B3LYP-D4/C-PCM with 12 explicit outer waters predicts that [Zn(C3H4N2)2(OH)(H2O)]⁺ dissolved in water (tetrahedral, singlet, ligand bound by 2 ring N, protonated at ring N ×2; ligand, in any protonation state: imidazole) has an average distance from zinc to the nitrogen donor in the ligand's ring of 2.007 Å, an average zinc–hydroxide bond distance of 1.947 Å, an average Zn–O_w bond distance of 2.040 Å, a number of solute–H···OH₂ hydrogen bonds to the outer waters of 4 and a n_HB accepted from outer-shell waters of 2.